r²SCAN run on B4FeTh in Cmmm finished: calculated energy band gap = 0.00 eV